formula, theory, remark, result
trigonal Mg3Nb6O11(11-20) covered by hexagonal NiSb(10-10), r2SCAN+rVV10, this method failed a lab check: work of separation, work of separation W_sep 1.24 J/m2
trigonal HfS2(0001) covered by cubic ZrN(100), r2SCAN+rVV10, this method failed a lab check: work of separation, work of separation W_sep 1.55 J/m2
"cubic BaS(100)/cubic Si(100), coincidence cell 3", r2SCAN+rVV10 with HSE06 band edges, -, barrier height for holes going from BaS to Si -1.17 eV; barrier height for electrons going from Si to BaS 0.779 eV
cubic RuGe(100) covered by cubic BaTe(100), r2SCAN+rVV10, -, work of separation W_sep 1.41 J/m2; shortest interatomic distance across the interface 2.71 angstrom; interface dipole barrier -0.893 eV
cubic TiPtGe(110) covered by cubic Au(110), r2SCAN+rVV10 with HSE06 band edges, this method failed a lab check: a barrier's change between two metals on one substrate, n-type SBH 1.10 eV; p-type SBH 0.405 eV
hexagonal GaS(0001) covered by hexagonal CaAgP(10-10), r2SCAN+rVV10, -, work of separation W_sep 0.429 J/m2; shortest interatomic distance across the interface 2.59 angstrom
"cubic NaCl(110) covered by cubic BeTe(110), coincidence cell 3", r2SCAN+rVV10, -, work of separation W_sep 0.677 J/m2; shortest interatomic distance across the interface 2.16 angstrom; interface dipole barrier 2.20 eV
orthorhombic LaYO3(110) covered by cubic AlP(110), r2SCAN+rVV10, -, work of separation W_sep 1.59 J/m2; shortest interatomic distance across the interface 1.77 angstrom; interface dipole barrier 2.98 eV